| Formula | System | Functional | Remark | Core-level Cu 2p3/2 binding energy (from the Fermi level, calibrated to one measured line) [eV] | Core-level Cu 2p3/2 binding-energy shift (relative to the substrate's own line) [eV] |
|---|---|---|---|---|---|
| bare Cu(100) | surface Cu atom (bonded to 8 Cu, and to Zn of the adsorbate; level with the adsorbate-free surface's top heavy atom; one of 4 alike) beside the adsorbed product of the step ZnEt2 → ZnEt* + Et*, coverage 0.99 per nm² | RPBE ΔSCF on r2SCAN+rVV10 geometries | its lab check passed, but had no case like this; the product may have lower forms | 932.65 | -0.16 |